First-principles data

Crystal & Space group & Case & Method & Remark & Surface energy [J m⁻²] \\
\hline
(0001)-oriented MgSi10C10 surface & #160 & - & DFT (r2SCAN) & may be polar & 1.87 \\
(110)-oriented GaZn2AgTe4 surface & #121 & - & DFT (r2SCAN) & - & 0.30 \\
(120)-oriented ordered In0.75Ga0.25N surface & #31 & - & r²SCAN+rVV10 & - & 1.81 \\
TaNbFeOsSb2 & Pmm2 & (011) surface, no spin & DFT (r2SCAN) & may be polar & 2.02 \\
TiTaRe2 & R-3m & (10-10) surface & DFT-PBEsol & - & 3.55 \\
(110)-oriented Be2Cu surface & #139 & - & DFT (r2SCAN) & - & 1.94 \\
(010)-oriented CdBeAs4 surface & #7 & - & r²SCAN+rVV10 & - & 0.86 \\
(10-17)-oriented AlCu2Ca surface & #166 & - & DFT (r2SCAN) & - & 1.10 \\
(110)-oriented BeZn3S4 surface & #215 & - & DFT (r2SCAN) & - & 0.56 \\
(111)-oriented MgSr3BaRbSbTe4 surface & #129 & - & DFT (r2SCAN) & - & 0.37 \\
(10-14)-oriented CoAlB2O6 surface & #148 & nonmagnetic calculation & DFT (r2SCAN) & - & 1.19 \\
AgIn(SeO4)2 & C2/m & (001) surface & DFT (r2SCAN) & may be polar & 0.86 \\
(110)-oriented WTa2Sb surface & #131 & - & r²SCAN+rVV10 & - & 2.13 \\
(110)-oriented ordered ZnSb1.5As0.5 surface & #76 & - & DFT (r2SCAN) & - & 0.51 \\
(31-5)-oriented VTlCl6 surface & #15 & - & r²SCAN+rVV10 & - & 0.22 \\
Cs7Cu7O12(O2)2 & Cmcm & (001) surface & r²SCAN+U & - & 0.15 \\